When IrSi (Pnma) is measured, the formation enthalpy is -134 kJ/mol (298 K).
Task: estimate the GGA-PBEsol result for orthorhombic IrSi.
Answer: formation energy from the elements -0.7 eV/atom

Q: What does r²SCAN+rVV10 give for Nb<sub>2</sub>Ba<sub>3</sub>S<sub>7</sub> [I4/mmm, No. 139]?
A: The elongation of the Wulff shape is 1, the equilibrium morphology flatness is 1.237, the proportion of the equilibrium particle surface occupied by the dominant facet type is 37 %, the Wulff-averaged surface energy is 0.61 J m-2, the energy of formation of a 5 nm nanocrystal is -1.742 eV/atom and the sphericity of the equilibrium crystal shape is 0.89.

Task: estimate the r2SCAN meta-GGA result for the (001) surface of Hf3ZrO [C2/m].
Answer: E<sub>ad</sub> (intact NH<sub>3</sub>, r2SCAN) -1.07 eV

Q: What does vdW-DF-cx give for BiInSe3 [R3m]?
A: The volume is 27 Å³/atom.

Task: estimate the r²SCAN0 result for Ba7Sr8VO16 [R-3m] (remark: the magnetic order is undecided).
Answer: largest site-resolved magnetic moment 2.50 Bohr magnetons, saturation magnetization 0.00 T and magnetic energy difference ΔE = E<sub>other</sub> − E<sub>FM</sub> (lowest-energy other order) -1 meV per magnetic atom

Task: estimate the HSE06 hybrid DFT result for pyrochlore Ta<sub>2</sub>Pb<sub>2</sub>O<sub>7</sub> [Fd-3m, No. 227].
Answer: calculated smallest direct gap 2.65 eV and calculated E<sub>gap</sub> with SO coupling 2.54 eV

Q: What does r2SCAN meta-GGA give for SrRhGa6 [P4/mmm]?
A: The volume is 19 Å³/atom.

Task: estimate the an optimally tuned hybrid (PBE-based, with a spin-orbit correction) result for SnTiO<sub>4</sub> [Cmmm, No. 65].
Answer: calculated band gap indirectness (E<sub>dir</sub> − E<sub>g</sub>) from the optimally tuned hybrid 0.00 eV

Q: What does r²SCANh give for Ca7MgPd8Te8O48 [P-3]?
A: The formation energy from the elements is -1.5 eV/atom.

Q: What does r2SCAN meta-GGA give for MnP-type VAs(101)?
A: The γ<sub>surf</sub> is 1.4 J m-2.

Q: What does r2SCAN meta-GGA give for the (001) surface of BiIn3Te4 [I4/mmm] (remark: on the InTe side of (001), O next to In, H to Te)?
A: The energy barrier for H<sub>2</sub>O dissociation from the molecularly adsorbed state (r²SCAN) is 1.22 eV, the r²SCAN barrier height E<sub>b</sub> for dissociative chemisorption of gaseous H<sub>2</sub>O is 0.95 eV, the r2SCAN final-state (FS) energy of H<sub>2</sub>O split into neighbouring adsorbates is 0.93 eV and the transition-state energy E<sub>TS</sub> for dissociative adsorption of H<sub>2</sub>O (r²SCAN) is 0.951 eV.

Q: What does the study of a defect (r²SCAN, against HSE06's band edges) give for a C interstitial defect in TaZn<sub>2</sub>N<sub>3</sub> [Cmc2<sub>1</sub>, No. 36]?
A: The formation energy of the defect with the Fermi level at mid-gap, under growth conditions that favour it is 3.70 eV and the midgap interstitial formation energy E<sub>form</sub> relative to the elemental phase is 3.70 eV.

Q: What does r²SCAN+U give for V<sub>3</sub>BaO<sub>8</sub>(001) [P2<sub>1</sub>/m, No. 11] (on: anion)?
A: The anion-site hydrogen adsorption energy ΔE<sub>ads</sub> is -0.59 eV.

Q: What does r2SCAN meta-GGA give for Hf<sub>2</sub>S [C2/m, No. 12]?
A: The magnetic moment is 0.0 μ_B/atom.

Q: What does r2SCAN meta-GGA give for GdBrF<sub>2</sub> [P2<sub>1</sub>/m, No. 11]?
A: The formation energy from the elements is -3.6 eV/atom.

Task: estimate the r2SCAN meta-GGA result for o-Ni<sub>4</sub>B<sub>3</sub>(101) (remark: on the second side of (101), N next to Ni, H to B and Ni).
Answer: r2SCAN final-state (FS) energy of NH<sub>3</sub> split into neighbouring adsorbates -0.97 eV

Q: What does r2SCAN meta-GGA give for LaMg4Cu2 [P42/mnm]?
A: The magnetic moment is 0.0 μ_B/atom.

Task: estimate the r2SCAN meta-GGA result for IrPa<sub>3</sub>Sr<sub>8</sub>F<sub>44</sub> [P1, No. 1] (remark: the magnetic order is undecided).
Answer: magnetic moment 0.0 μ_B/atom

Task: estimate the r2SCAN meta-GGA result for the (102) surface of famatinite-type InGa3P4 [I-42m].
Answer: γ<sub>surf</sub> 0.8 J m-2

Task: estimate the r2SCAN meta-GGA result for SnCu<sub>2</sub>BaS<sub>4</sub>(0001) [P3<sub>1</sub>21, No. 152].
Answer: γ<sub>surf</sub> 0.5 J m-2

Task: estimate the HSE06 hybrid DFT result for MgZnS2 [P-4m2].
Answer: calculated bandgap energy 3.9 eV

Q: What does HSE06 hybrid DFT give for Al<sub>2</sub>NiS<sub>4</sub> [P-3m1, No. 164]?
A: The calculated smallest direct gap is 2.34 eV.

Task: estimate the HSE06 hybrid DFT result for Na4ZrSe4 [P42/nmc].
Answer: calculated smallest direct gap 3.17 eV

Q: What does r2SCAN meta-GGA give for Gd4Ni3Bi8 [P-4m2]?
A: The volume is 26 Å³/atom.

Q: What does r2SCAN meta-GGA give for Dy<sub>2</sub>CaTe<sub>4</sub> [C2/m, No. 12]?
A: The bulk modulus is 30 GPa.

Q: What does HSE06 hybrid DFT give for GaZnPS [R3m, No. 160]?
A: The volume is 20 Å³/atom.

Q: What does r2SCAN meta-GGA give for Fe<sub>4</sub>YGe<sub>2</sub> [Pnnm, No. 58]?
A: The elongation of the Wulff shape is 1.09, the equilibrium morphology flatness is 1.02, the proportion of the equilibrium particle surface occupied by the dominant facet type is 28 %, the Wulff-averaged surface energy is 1.70 J m-2, the energy of formation of a 5 nm nanocrystal is -0.099 eV/atom and the sphericity of the equilibrium crystal shape is 0.96.

Task: estimate the r2SCAN meta-GGA result for Al<sub>4</sub>Fe<sub>3</sub>Mn [P4/mmm, No. 123].
Answer: density 5.25 g/cm3, formation energy with respect to competing phases -9 meV/atom, cohesive energy 4.23 eV/atom and D(E<sub>F</sub>) 0.36 per eV per atom

Task: estimate the r²SCANh result for Al<sub>18</sub>In<sub>17</sub>ZnP<sub>36</sub> [Pm, No. 6].
Answer: formation energy from the elements -0.6 eV/atom

Q: What does r2SCAN meta-GGA give for a Be interstitial defect in Hf<sub>2</sub>C [P-3m1, No. 164]?
A: The interstitial beryllium binding energy is -0.55 eV, the volume occupied by a single inserted Be atom is 9.0 Å³ and the Be-induced change in net cell magnetic moment (one atom added) is 0.00 Bohr magnetons.

When AgBa (Pnma) is measured, the density is 5.68 g/cm³ (FeB type, X-ray diffraction).
Q: What does r2SCAN meta-GGA give for AgBa [Pnma, No. 62]?
A: The density is 5.63 g/cm3, the formation energy with respect to competing phases is -21 meV/atom, the cohesive energy is 2.72 eV/atom and the D(E<sub>F</sub>) is 0.66 per eV per atom.

Task: estimate the G₀W₀@r²SCAN, before the exciton result for α-NaFeO2-type HfSrN<sub>2</sub>.
Answer: calculated E<sub>g</sub> (G0W0, no excitonic correction) 1.16 eV